Calculated properties

Crystal, Space group, Case, Functional, Remark, E_int of the pair (< 0 for attraction) [eV]
Pt6Te7I, R3m, far configuration, HSE06, doubtful: it includes the strain energy of another functional's geometry, -0.220